Calculated properties

At the r²SCAN level, Hᵢ (q = 0) in hcp Al [P6₃/mmc, No. 194] (periodic cell with 48 atoms) (remark: doubtful) shows a density of states within about 0.4 eV of the Fermi level of 0.404 states/eV per atom. According to r²SCAN, Mn2SSe [C2/m] (under +3.6% of biaxial strain in the (11-20) plane ({110} on the underlying cubic axes)) (remark: not the ground state) has a density of states within about 0.4 eV of the Fermi level of 0.292 states/eV per atom, a spin polarisation near the Fermi level of 13.04 % and a largest spin moment on one atom of 4.265 μB.